We ran r2SCAN+rVV10 on tetragonal CdCuAgGeSe4 (space group I-4, #82) and found that its bulk modulus is 62 GPa. When orthorhombic Sc4Se5S (space group F222, #22) is calculated with r2SCAN+rVV10, the bulk modulus is 56 GPa.